At the one-shot HSE06 on r2SCAN+rVV10 orbitals and geometries level, a free-standing (111) slab of polar orthorhombic (Pca21) Hf0.5Zr0.5O2 with 5 cation layers (polar axis c, Hf and Zr in alternate planes, 1×2 cell, with 1 × (OH⁻ added on the positive face and H⁺ added on the negative face) per 91 Å² cell) (remark: this method missed its lab check; sensitive to the arrangement of H; the k-mesh can miss a band edge) shows an ionisation energy from the bulk band edge (polarisation's positive face) of 7.38 eV and an ionisation energy from the bulk band edge (polarisation's negative face) of 8.09 eV.